Computed values

H at an interstitial site neighboring a F-for-O substitution in alpha-quartz germanium dioxide (charge +1, spin 1/2, about C1 symmetry, nucleus: O with 1 H at 0.99 Å and 2 Ge at 1.83 to 1.94 Å, 1.94 Å from the atom with the most spin) was studied in DD-PBE0 on HSE06 geometries (remark: this charge is never the stable one), where its ¹⁷O Fermi contact term equals -164 MHz, its axial component of the ¹⁷O hyperfine tensor, (A∥ − A_iso)/2 equals -12.7 MHz, its ¹⁷O quadrupole coupling constant equals 9.08 MHz and its N↑ − N↓ in the atom's Voronoi cell equals 0.087 electrons.

Al on Hf's site next to Al on Hf's site in HfZrO4 [Pc] (polar orthorhombic phase, Hf and Zr in alternate (001) planes, charge -1, spin 1/2, about C1 symmetry, nucleus: O with 1 Al at 1.86 Å and 1 Zr at 2.22 Å, with the most spin) was studied in r²SCAN on HSE06 geometries (remark: this charge is never the stable one; in a test radical the isotropic part was over 25% off the all-electron value), where its ¹⁷O Fermi contact term equals -88.3 MHz and its axial component of the ¹⁷O hyperfine tensor, (A∥ − A_iso)/2 equals -107 MHz.